compound; case; theory; remark; log10 of the ratio of the uptake rate on Cu(111) to that on HfO₂ at 150 °C; log10 of the ratio of the uptake rate on Cu(111) to that on HfO₂ at 250 °C; log10 of the ratio of the uptake rate on Cu(111) to that on HfO₂ at 350 °C
clean Cu(111) vs. amorphous HfO₂ with 6.7 OH/nm²; "initial uptake of HfCl4 after the inhibitor butylphosphonic acid (100 Pa; a layer with a one-molecule gap in each cell wherever it stays), P_prec = 10 Pa"; transition-state theory on r2SCAN+rVV10 (no better than guessing on published processes); "this method missed its lab check on sticking probabilities; first steps on ideal surfaces, not a film's selectivity; one patch of a glass that a learned potential made; this approach missed its lab check on selectivity; uptake on Cu(111) is rough; uptake on HfO2 may be too high"; -9.8; -8.8; -8.1